DFT results

W$_{3}$Se$_{4}$S$_{2}$, 2D sheet; SCAN (remark: doubtful: the cell and its end members may not have kept one structure); mixing enthalpy ΔH$_{mix}$ with respect to WS$_{2}$ and WSe$_{2}$ in the same 2D structure -1.501 meV/atom